First-principles data

| compound | symmetry | method | result |
|---|---|---|---|
| CaIrSn3 | I4mm | r2SCAN meta-GGA | mean Bader charge (Ca) 1.45 e; mean Bader charge (Ir) -1.47 e; mean Bader charge (Sn) 0.01 e |
| tetragonal TiVZn4 | P4/mmm | r2SCAN meta-GGA | mean Bader charge (Ti) 0.98 e; mean Bader charge (V) 0.66 e; mean Bader charge (Zn) -0.41 e |
| tetragonal Y4TiCo5 | P4/mmm | r2SCAN meta-GGA | mean Bader charge (Y) 1.41 e; mean Bader charge (Ti) 1.24 e; mean Bader charge (Co) -1.38 e |
| hexagonal Hf6Sn2As | P-62m | r2SCAN meta-GGA | mean Bader charge (Hf) 0.93 e; mean Bader charge (Sn) -1.75 e; mean Bader charge (As) -2.05 e |